compound	symmetry	system	method	remark	result
hydroxylated m-HfO2(-111) with 2.3 terminal OH, 2.3 bridging OH and 2.3 H2O per nm²	-	surface Hf atom (bonded to 6 O, and to N of the adsorbate; 1.9 Å below the adsorbate-free surface's top heavy atom) beside the adsorbed product of the step O-H* + Sn(NMe2)4 → O-Sn(NMe2)3* + HNMe2, surface coverage 0.76 nm⁻²	r2SCAN ΔSCF on r2SCAN+rVV10 geometries	its lab check passed, but had no case like this; the product may have lower forms; less sure for a transition metal in a compound	Hf 4f7/2 chemical shift referenced to the substrate's own Hf 4f7/2 line 0.10 eV; Hf 4f7/2 CLS in the initial-state approximation, relative to the substrate peak 0.09 eV; screening component of the substrate-referenced hafnium 4f7/2 binding-energy shift 0.01 eV
non-crystalline WO3	-	reaction W-O + H2O → W-OH + H-O of one molecule with one W-O bond, after reaction at a typical 1.83 Å bond between the W under attack (6 O neighbors) and the leaving O (2 W neighbors, bond angle 112°)	r2SCAN+rVV10	a learned potential made the glass; its cells are open ones, with large voids; the attacked bond doesn't fully break	Bader charge on the attacked W atom 2.99 e; net Bader charge on the departing O -1.25 e; Bader charge on the O atom of the molecule -1.14 e; AIM charge on the hydrogen atom being transferred 0.67 e
β-Ga2O3	C2/m	defect pair of a Sn atom occupying a Ga lattice site and a Ga vacancy, charge -1, spin 1/2, on the Ga site with 4 O at a mean 1.84 Å and the Ga site with 4 O at a mean 1.84 Å, about Cs symmetry, nucleus: O with 2 Ga at 1.98 to 1.99 Å, with the most spin	r2SCAN on HSE06 geometries	this charge is never the stable one; in a test radical the isotropic part was over 25% off the all-electron value	isotropic part of the ¹⁷O hyperfine tensor -102 MHz; ¹⁷O anisotropic HFCC A_aniso (A∥ = A_iso + 2A_aniso) -131 MHz
N vacancy close to the SiO2/GaN interface for the two polar orientations of GaN	-	SiO2/GaN interface 2, nitrogen-polar (000-1) orientation of the GaN, 5.9 Å into the GaN	HSE06 hybrid DFT	one site in one model; this method missed its lab check	+1/0 CTL relative to the GaN VBM 3.03 eV; 0/-1 CTL relative to the GaN VBM 3.11 eV
non-crystalline In–Ga–Zn oxide with [In]:[Ga]:[Zn] = 10:1:1	-	In atom (bonded to 4 O; to 5 O without the defect; 2.14 Å from the defect) at an O vacancy (charge +2; the missing O was bonded to 4 In; nearest metals In at 2.1 Å, In at 2.4 Å, In at 2.4 Å, In at 2.7 Å and In at 3.6 Å)	r2SCAN meta-GGA	such values missed their lab check, which had only other elements; a learned potential made the glass	¹¹⁵In quadrupolar coupling constant C_Q 359 MHz; asymmetry parameter of the nuclear quadrupole interaction 0.64
β-Si3N4(0001) with 6.0 Cl and 6.0 NH per nm²	-	etch step (*N)SiCl3 + Cl2(g) → *NCl + SiCl4(g) (Cl2 breaking the last Si-N back bond; once the site has reacted with 2 HCl), 1.50 nm² cell	RPBE//r2SCAN+rVV10	r2SCAN+rVV10 missed its lab check on barriers; a lower path may exist; includes the strain of a crowded layer	activation energy from the adsorbed state 2.21 eV; ΔE_TS vs. isolated reactants 2.32 eV; ΔE‡_rev (adsorbed products → TS) 3.48 eV; largest forward energy span between any two states of the reaction profile, including desorption 2.32 eV
Al vacancy close to the SiO2/Al0.25Ga0.75N interface for the two polar orientations of Al0.25Ga0.75N	-	3.9 Å into the Al0.25Ga0.75N from interface 2 (N-face (000-1) Al0.25Ga0.75N against SiO2), site bonded to 4 N	TASK	one site in one model; a metastable level in HSE06; the defect moves or rebonds away from this site; not converged with the cell's size; a broken-symmetry spin state; the same calculation in HSE06 missed its lab check	+2/+1 CTL relative to the Al0.25Ga0.75N VBM 0.09 eV
InGaZnO4	P2/m	defect pair of a Hf atom occupying an In lattice site and a Ga vacancy, ordered cation sublattice, on the In site of 6 O neighbours (2.19 Å mean bond length), net spin 0 μB at +2, 1 μB at +1, in metastable states at +2 and +1	DD-r2SCAN	the same atoms are lower as another defect; the spin is unsure; may be a broken-symmetry spin state	transition level ε(+2/+1) measured from the VBM 1.34 eV; transition level ε(+2/+1) measured down from the CBM 2.74 eV
non-crystalline In–Ga–Zn oxide with [In]:[Ga]:[Zn] = 3:2:1	-	Ga atom (bonded to 5 O at 1.85 to 2.08 Å), pristine, quenched model 4	HSE06 on r2SCAN geometries	such values missed their lab check; a learned potential made the glass	⁷¹Ga quadrupole coupling C_Q (eQV_zz/h) -28.3 MHz
the reaction AlH(CH3)2* → Al(CH3)2* + H* on Al-terminated Al3Ti(110) precovered with 3.6 CH3CH(CH3)O per nm²	-	1.4 nm² cell	r2SCAN+rVV10//rev-vdW-DF2	the same calculation in rev-vdW-DF2 missed its lab check on clean surfaces' barriers; the layer rearranges into a higher form than its reference, and a lower one may exist; the barrier may be too low, as DFT didn't follow the whole path	transition-state energy referenced to the vapour-phase reactant -0.11 eV
amorphous indium-zinc oxide (1:2 In:Zn)	-	In atom (bonded to 5 O and 1 H; to 6 O without the defect; 2.04 Å from the defect) at an O vacancy holding one H (charge -1; as H on metal; the missing O was bonded to 3 In and 1 Zn; nearest metals In at 2.2 Å, In at 2.2 Å, Zn at 2.3 Å, In at 2.3 Å and In at 3.1 Å)	HSE06 on r2SCAN geometries	such values missed their lab check, which had only other elements; a learned potential made the glass; it may ionize in a larger cell; metals trap two of the electrons, and in HSE06 such forms are almost never as stable as charge +1	¹¹⁵In quadrupolar coupling constant C_Q -298 MHz
CH3OH* → CH2OH* + H* on acac-precovered Ru(10-15) (1.8 acac/nm²)	-	1.69 nm² cell, acac: acetylacetonate	harmonic transition-state theory on optB88-vdW//rev-vdW-DF2	the same calculation in rev-vdW-DF2 missed its lab check on clean surfaces' barriers; any barrier to entering the layer is left out	log10 of the reactive sticking coefficient at 300 °C, neglecting site blocking by the layer -0.1
exchange reaction AlF3(g) + SnCl4(g) → AlClF2(g) + SnCl3F(g)	-	-	collision-limit rate theory on PBE0-D3(BJ)//ωB97X-D3(BJ)	not checked against measurements; no saddle was found, and the real rate may be far lower	upper bound on log10 k_HPL at 100 °C (k in cm³/molecule/s) -16.0; upper bound on log10 k_HPL at 200 °C (k in cm³/molecule/s) -14.3; upper bound on log10 k_HPL at 300 °C (k in cm³/molecule/s) -13.2; upper bound on log10 k_HPL at 400 °C (k in cm³/molecule/s) -12.4
GaN	-	defect pair of a Mn atom occupying a Ga lattice site and a N vacancy, total spin moment of 4 μB in the +3 charge state and 3 μB in the +2 charge state	DD-r2SCAN	-	transition level ε(+3/+2) measured from the VBM 0.60 eV; transition level ε(+3/+2) measured down from the CBM 3.09 eV
near-surface outward diffusion of atomic H in the Al-terminated NiAl(100) slab	-	neglecting tunneling effects, 1.5 hydrogen atoms per square nanometer, reaching the best surface site from the best buried site no deeper than 2.15 Å	RPBE + harmonic transition-state theory on rescaled rev-vdW-DF2 geometries and vibrations	not checked against measurements	log10 of the rate coefficient in 1/s at 200 °C 12.0; log10 of the rate coefficient in 1/s at 300 °C 12.2; log10 of the rate coefficient in 1/s at 400 °C 12.3
hexagonal La2O3	P-3m1	Ni atom occupying a La lattice site, total spin moment of 3 μB in the 0 charge state and 2 μB in the -1 charge state	r2SCAN meta-GGA	this method missed its lab check	transition level ε(0/-1) measured from the VBM 1.40 eV; transition level ε(0/-1) measured down from the CBM 2.83 eV
tetragonal (P42/nmc) Hf0.5Zr0.5O2 with Ho on 18.8% of the cation sites and compensating vacancies on 4.69% of the O sites	-	stress-free, one quasi-random Hf13Zr13Ho6O61 cell	HSE06 hybrid DFT	the same calculation in r2SCAN+rVV10 missed its lab check; the tetragonal cell is distorted, and is tetragonal only on average; nearer to cubic than to tetragonal	mean static dielectric constant at fixed strain 29.0; lowest principal static κ at fixed strain 25.5; ε_2^S (static, ε_1^S ≤ ε_2^S ≤ ε_3^S, principal values) 26.3; maximum principal value of the clamped static dielectric tensor (constant strain) 35.1
bare Nb(110) following fluorine adsorption, 19.6 × 10¹⁴ cm⁻² F added	-	removal of one surface atom as NbF5(g), A = 0.92 nm² per surface cell	rev-vdW-DF2//r2SCAN+rVV10	not checked against measurements; a rebuilt layer, which a real surface needn't reach; an upper bound	lowest-energy removal cost among the sites examined, any ligands taken off the surface 0.52 eV
RuTi	Pm-3m	F_i migration, highest saddle point along the three-dimensional migration path, F adjacent to 2 Ti and 3 Ru	r2SCAN meta-GGA	-	minimum F-Ti distance 1.87 Å; minimum F-Ru distance 2.25 Å; F offset from the nearest ideal Ti position 1.54 Å; F jump distance 2.17 Å
Si	-	defect pair of substitutional Sn and N at an interstitial site, total spin moment of 0 μB in the +1 charge state and 1 μB in the 0 charge state	r2SCAN meta-GGA	from an extrapolated curve; such barriers missed their lab check, and real ones can be far lower	E_b,n (classical, CC diagram, q = +1 before capture) 0.37 eV
non-crystalline In–Ga–Zn oxide with [In]:[Ga]:[Zn] = 3:1:1	-	O atom (bonded to 2 In and 2 Ga at 1.89 to 2.44 Å), pristine, quenched model 8	HSE06 on r2SCAN geometries	such values missed their lab check; a learned potential made the glass	C_Q (e²qQ/h) of ¹⁷O -3.28 MHz
gaseous Co(vtms)(CO)(NO)	-	name: carbonyl(nitrosyl)(vinyltrimethylsilane)cobalt	binary-encounter-Bethe (BEB) theory on Hartree-Fock orbitals with an ωB97M-V threshold	not checked against measurements; its ionization threshold is unsure; Hartree-Fock's electronic state differs from DFT's, so it's rougher; spin-contaminated	Maxwellian EII rate coefficient at kT_e = 2 eV 7.1e-16 m³/s; Maxwellian EII rate coefficient at kT_e = 3 eV 4.7e-15 m³/s; Maxwellian EII rate coefficient at kT_e = 5 eV 2.8e-14 m³/s; Maxwellian EII rate coefficient at kT_e = 10 eV 1.5e-13 m³/s
a-SiO2 with OH coverage of 4.1 nm⁻²	-	C atom (in a molecule with no bond to the surface; bonded to H and 2 C; one of 4 alike) of intact adsorbed benzotriazole, surface coverage 0.69 nm⁻²	PBEsol ΔSCF on r2SCAN+rVV10 geometries	not checked against measurements; one small patch, and a learned potential made the glass; the surface is metastable, as it has a lower form	core-level C 1s binding-energy shift (relative to C bonded to H and 2 C in gaseous benzotriazole, a mean over 4 such atoms) -0.63 eV
4H-SiC(0001) with one OH on each top Si atom	-	reaction O-H* + SiH3(NiPr2) → O-SiH3* + HNiPr2 (first ligand exchange), lateral cell area of 0.98 nm²	ωB97M-V//r2SCAN+rVV10 with a CCSD(T) cluster correction	not checked against measurements; on the hexagonally stacked one of this polytype's two terraces	adsorption energy before reaction (negative if bound) -0.58 eV; reaction energy after desorption of the gaseous product, relative to the separated reactants -0.66 eV
BN	F-43m	Si on B's site next to a vacancy of N, charge 0, spin 1, about C3v symmetry, nucleus: B with 4 N at 1.55 to 1.58 Å, 2.65 Å from the atom with the most spin, mean of 6 alike	r2SCAN on HSE06 geometries	-	¹¹B nuclear quadrupole coupling eQV_zz/h 0.15 MHz; atomic spin population (Voronoi partitioning) 0.004 electrons
InN (P63mc) with C on 2.78% of the In sites (8.9×10²⁰ cm⁻³)	-	periodic array of neutral dopants, at the undoped r2SCAN lattice, site symmetry m, no spin-orbit coupling	HSE06 on r2SCAN geometries	not checked against measurements	electron–dopant scattering potential (rms matrix element × cell volume) for states 0.55 Å⁻¹ apart and 1.44 eV from the band edge 52 eV Å³
nitrogen on the oxygen site near the interface of a-HfO2 on a-InGaZn4O7	-	0.7 Å deep in the a-HfO2 layer measured from interface 2, bonded to 3 Hf	HISS	one site in one model; includes a wider rearrangement of the stack; not converged with the cell's size; the same calculation in HSE06 missed its lab check	effective correlation energy U for defect charge q = +1 -0.19 eV
the gas-phase abstraction RhH(CO)4 + CF3 → Rh(CO)4 + CHF3	-	-	ωB97X-D3(BJ)	-	activation entropy ΔS‡ at 298 K and 1 bar for the doublet pathway from isolated reactants -143.1 J/(mol K); ZPE correction to the doublet barrier height measured from the isolated reactants -0.5 kJ mol⁻¹
gas-phase protolysis WH2Cp2 + CH3CH2OH → WH2(CH3CH2O)Cp + CpH	-	-	PW6B95-D3(BJ)//ωB97X-D3(BJ)	the same calculation in ωB97M-V missed its lab check on transition metals' reaction enthalpies	enthalpy change of the reaction at 298 K 131.0 kJ mol⁻¹
reaction Hf(CH3O)(MeCp)2* → Hf(CH3O)(MeCp)* + (MeCp)* on Hf/N-terminated HfN(100)	-	-	harmonic transition-state theory on rev-vdW-DF2	this method missed its lab check on barriers; only an estimate, as no saddle converged	base-10 logarithm of the forward reaction rate constant in s⁻¹ at 200 °C 11.5; base-10 logarithm of the forward reaction rate constant in s⁻¹ at 300 °C 11.8; base-10 logarithm of the forward reaction rate constant in s⁻¹ at 400 °C 12.1; 300 °C reverse rate constant per site at unit coverages, log10(k/s⁻¹) 4.8
a free-standing (-111) film of 6 cation layers cut from monoclinic (P21/c) ZrO2	-	bare, doped with 1 Nb for Zr and 1 N for O per 44 Å² cell, dopants in the outermost cation layer	PBEsol on r2SCAN+rVV10 geometries	the same calculation in r2SCAN+rVV10 missed its lab check	E_seg, energy with the dopant at the segregated site minus that with it at the film center -0.445 eV per Nb
amorphous La2Si2O7	-	reaction Si-O + HCl → Si-Cl + H-O of one molecule with one Si-O bond, at one 1.69 Å bond picked as typical, with the attacked Si bonded to 4 O, and the leaving O to 2 Si and 1 La at angles of 90° and 135° to the bond, at the transition state	r2SCAN+rVV10	a learned potential made the glass; other bonds change too; the highest of 3 saddles; leaves out any barrier to the bond's final parting	Bader charge on the attacked Si atom 3.21 e; net Bader charge on the departing O -1.64 e; Bader charge on the Cl atom of the molecule -0.36 e; AIM charge on the hydrogen atom being transferred 0.36 e